Calculated properties

Compound, Symmetry, System, Method, Remark, Result
amorphous SiO2 with 4.1 OH per nm², -, "reaction [C2H2N3]* + Ru(EtCp)2 → EtCp* + [C2H2N3]Ru(EtCp) (Ru(EtCp)2 = bis(ethylcyclopentadienyl)ruthenium) at a full inhibitor layer of 1,2,4-triazole (bound by triazole + OH* → C2H2N3* + H2O; 3.4 per nm²), 1.45 nm² cell", HSE06-D3(BJ)//r2SCAN+rVV10, "not checked against measurements; a higher saddle may lie on the way; from a constrained structure, not a true saddle; one patch of a glass that a learned potential made; the slab has a lower form", transition-state energy referenced to the reactants at infinite separation 2.54 eV; activation energy from the adsorbed state 3.36 eV
Cu vacancy on Al-terminated C2/m CuAl(110), -, "ideally truncated crystal, lowest-energy surface termination, cell angle beta of 125 degrees", RPBE, the same calculation in r2SCAN missed its lab check on pure metals' adatoms; its lowest form is Al vacancy plus Al on Cu's site; a lower path may exist; a lower form of the defect may exist; may depend on the cell's size; this ideal face wouldn't be stable in equilibrium; the path runs obliquely to this direction, migration energy E_m for motion along [1-10] 1.19 eV; height of the saddle point above the unreconstructed defect for motion along [1-10] 0.56 eV; migration energy barrier transverse to [1-10] 1.19 eV; energy difference ΔE (saddle point minus unreconstructed defect) for the path across [1-10] 0.56 eV
B2 IrAl, -, -, rev-vdW-DF2, -, harmonic formation enthalpy at 298 K -0.923 eV per atom
B on S's site in free-standing monolayer 2H-WS2, -, -, hybrid DFT (HSE06), "such sites, shapes and spins missed their lab check", "total spin magnetization for charge state +1 0.0 Bohr magnetons; nearest-neighbor distance of the B atom (to W) in the +1 charge state 2.05 Å; q_Bader(B), charge state +1 -0.41 e; total spin magnetization for charge state 0 1 Bohr magnetons; nearest-neighbor distance of the B atom (to W) in the 0 charge state 2.08 Å; q_Bader(B), charge state 0 -0.40 e"
CHCCHCHCHCHO* → CHCCHCCHCHO* + H* on Ru(0001), -, -, harmonic transition-state theory on optB88-vdW//rev-vdW-DF2, the same calculation in rev-vdW-DF2 missed its lab check on barriers, "200 °C forward rate constant, log10(k/s⁻¹) 9.9; 300 °C forward rate constant, log10(k/s⁻¹) 10.5; 400 °C forward rate constant, log10(k/s⁻¹) 10.9; log10 of the reverse rate coefficient in s⁻¹ per surface site at 300 °C, for unit coverages of the reacting species 7.3"
Zn in place of one Mo atom 2.4 Å below the Si-terminated hexagonal MoSi2(10-11) surface, -, -, rev-vdW-DF2, "metastable, as a structure with a displaced host atom lies lower", Δz of Zn from the topmost clean-surface atoms (positive outward) -2.41 Å; off-centre displacement of the zinc atom 0.18 Å; closest zinc–silicon contact distance 2.57 Å; closest zinc–molybdenum contact distance 3.00 Å; Bader charge on Zn 0.18 e; maximum host-atom displacement 0.39 Å
pair of neutral Fe and Nb atoms in vacuum, -, "sign convention: + for a positive Nb end, state: lowest found", scalar-relativistic r2SCAN, -, dipole moment with the atoms 0.25 Å apart 1.59 D; dipole moment with the atoms 0.3 Å apart 4.40 D; dipole moment with the atoms 0.35 Å apart 3.42 D; dipole moment with the atoms 0.4 Å apart 1.83 D; dipole moment with the atoms 0.45 Å apart 0.68 D; dipole moment with the atoms 0.5 Å apart -0.10 D
"TiO2:Al (rutile, 2 Al_Ti + 1 V_O in 8 f.u.)", -, "lowest-energy configuration found, relaxed to zero stress, space group Cm", DFT (PBEsol), not checked against measurements; a lower form of the rutile cell exists, "lowest zone-centre optical mode frequency (23-atom cell, LO–TO splitting neglected) 93 1/cm; highest Γ-point optical phonon frequency (23-atom cell, without LO-TO splitting) 851 1/cm"
interstitial B at the Σ7 (321)[-111] symmetric tilt grain boundary in bcc W, -, "1 B atom per 0.38 nm² of GB, loaded normal to the GB at 0 K, lateral dimensions fixed, 60-site bicrystal, minimum width 5.5 Å, GB spacing 13 Å, strain relative to the clean bicrystal length, tension positive", RPBE, -, normal stress at 0% strain -3.7 GPa; normal stress at 3% strain 8.2 GPa; normal stress at 6% strain 17.8 GPa; normal stress at 9% strain 25.4 GPa; normal stress at 12% strain 31.1 GPa; normal stress at 15% strain 33.8 GPa
monoclinic La4Si4I3, C2/m, "r2SCAN-relaxed structure, b < c < a", LAK + Boltzmann transport with a constant relaxation time, "the same calculation in r2SCAN missed its lab check on Hall coefficients for a constant mean free path; without dispersion, so weakly bound layers or chains may lie too far apart; may not be converged; so anisotropic that a polycrystal's value can lie far from the mean; numerically unsure, as it hardly conducts in one direction", "ordinary R_H at 295 K (low-field limit, directional average, negative if electron-like) -1.25 ×10⁻¹⁰ m³/C"
fcc Ir symmetric tilt Σ5 (310)/[001] GB with Ru solute, -, Γ = 1/0.94 atoms/nm², DFT (PBEsol), the same calculation in r2SCAN missed its lab check, "minimum segregation energy over all sites, relative to a substitutional site in bulk Ir (negative if bound) -0.06 eV"
clean surface of InGaZnO4 in the amorphous phase, -, "surface Ga atom (bonded to 5 O; 4.1 Å below the adsorbate-free surface's top heavy atom) beside reacted GaMe3 (split into C2H6Ga (on O) and CH3 (on Ga)), adsorption density 0.86 nm⁻²", PBEsol ΔSCF on r2SCAN+rVV10 geometries, "its lab check passed, but had no case like this; one small patch, and a learned potential made the glass; its calibration, in a metal, may not carry over; other products may be lower", Ga 2p3/2 XPS peak position on a binding-energy scale zeroed at the adsorbate-free surface's vacuum level and calibrated with one measured line 1122.95 eV
a-In–Ga–Zn–O with cation ratio In:Ga:Zn = 2:1:1, -, "In atom (bonded to 5 O; 2.21 Å from the defect) at an O vacancy (charge +2; the missing O was bonded to 2 In and 1 Zn; nearest metals In at 2.2 Å, Zn at 2.4 Å, In at 2.4 Å, In at 3.1 Å and Zn at 3.2 Å)", DFT (r2SCAN), "not checked against measurements; a learned potential made the glass; without the cell's charged background, about 0.2 eV higher per unit of positive charge; with the core hole its sign may differ", initial-state In 1s core-level binding energy shift relative to the In average in the defect-free film 0.26 eV; initial-state chemical shift of the In 1s XPS binding energy from the same atom's defect-free value 0.26 eV
fcc Cu(111) with 0.75 ML of Cu adatoms on random lattice sites, -, "mean value from 2 model surfaces, 89 Å² per periodic surface cell", r2SCAN + Boltzmann transport, this method missed its lab check, "fraction of drift momentum lost in surface scattering, 1 - p (0 if specular) 0.496; slope of film resistivity versus inverse thickness per surface, thick-film limit 5.78 μΩ cm nm"
the gas-phase reaction HfCl4(NHMe2) → HfCl4 + HNMe2, -, -, a collision-limit estimate on ωB97M(2)//PBE0-D3(BJ), not checked against measurements, upper limit of log10 k∞ (k∞ in s⁻¹) at 200 °C 5.8; upper limit of log10 k∞ (k∞ in s⁻¹) at 300 °C 8.0; upper limit of log10 k∞ (k∞ in s⁻¹) at 400 °C 9.4
first transition state in the aqueous cleavage of the Si-Si bond of Si(SiH3)(OH)2-SiH3 (a cluster model of silicon) by NH2O⁻, -, "3 further explicit waters, etchant at 1 mol/L, associative path; at this point: Si-O forms", ωB97M-V/SMD//B3LYP-D4, -, Wiberg bond index (WBI) for the Si-Si bond to the departing group 0.92; intrinsic atomic orbital (IAO) charge on the Si center 1.08 e; leaving-silicon IAO charge 0.31 e; bond order (Wiberg) of the nascent Si–O bond 0.17
a-Ta2O5 slab with 4.7 surface OH per nm², -, "tetrakis(dimethylamido)hafnium adsorbed on a full inhibitor layer of acetylacetone (enol) (bound by Hacac + OH* → C5H7O2* + H2O; 3.1 per nm²), in-plane cell area 1.27 nm²", rev-vdW-DF2//r2SCAN+rVV10, not checked against measurements; one patch of a glass that a learned potential made; the slab has a lower form, molecular ΔE_ads (negative for binding) -0.74 eV
otherwise H-covered Si(110), -, "reaction Ge2H6(g) → GeH3* + GeH3* (dissociative adsorption) at two bonded surface atoms (bare Ge and bare Ge), 1.25 nm² cell", transition-state theory on HSE06-D3(BJ)//r2SCAN+rVV10 with a CCSD(T) cluster correction, r2SCAN+rVV10 missed its lab check on barriers, log10 k_ads→TS (k in s⁻¹) at 800 °C 8.6; log10 k_ads→TS (k in s⁻¹) at 1000 °C 9.2
gas-phase dissociative electron attachment e⁻ + Ta(NMe2) → Ta + NMe2⁻, -, -, B2GP-PLYP-D3(BJ)//ωB97X-D3(BJ), not checked against measurements; spin-contaminated; an atom's spin-orbit lowering may be too small, thermodynamic energy threshold E_thr at 0 K 3.15 eV
pair of neutral Mo and Pd atoms in vacuum, -, "lowest-energy state found, separate α and β spatial orbitals", scalar-relativistic r2SCAN, -, N↑ − N↓ at 0.3 Å separation 0.00; N↑ − N↓ at 0.35 Å separation 2; N↑ − N↓ at 0.4 Å separation 0.00; N↑ − N↓ at 0.5 Å separation 6; N↑ − N↓ at 0.7 Å separation 4; N↑ − N↓ at 0.8 Å separation 4
α-Ti, P63/mmc, -, r2SCAN (VASP), not checked against measurements; the lattice has imaginary phonons at 295 K in one or more functionals, "ρλ along the a axis at constant λ 13.0 ×10⁻¹⁶ Ω m²; resistivity–mean free path product for transport along c, constant-λ approximation 10.5 ×10⁻¹⁶ Ω m²; (ρ₀λ)_avg, average over transport directions, constant mean free path 12.1 ×10⁻¹⁶ Ω m²"
Pt in place of one Co atom 2.1 Å below the Al/Co-terminated CoAl(110) surface, -, -, RPBE on rescaled rev-vdW-DF2 geometries, the same calculation in rev-vdW-DF2 missed its lab check on pure metals, "reaction energy for substituting Pt for Co, consuming solid Pt and forming ferromagnetic solid Co -0.84 eV; E_seg (vs. equivalent site 4.1 Å deep, negative when this site is preferred) -0.22 eV"
wurtzite ZnO, P63mc, "Cu on Zn's site next to interstitial H, charge 0, Cs symmetry, local vibrational mode: the 3rd highest of 4, a bend or wag of H across its bond to O", DFT (r2SCAN), -, ¹⁶O → ¹⁸O isotope shift of the harmonic frequency for an O atom 0.99 Å from the defect H atom -3.3 1/cm
SiCl(ads) on PtSi(011) (b < a < c setting) with outermost Si layer, -, -, rev-vdW-DF2, "some starts fell apart, so it may be short-lived", total net Bader charge summed over the adsorbate atoms 0.44 e; Δφ on adsorption at 1.58 nm² per adsorbate 0.02 eV; highest harmonic vibrational frequency of the adsorbate 521 1/cm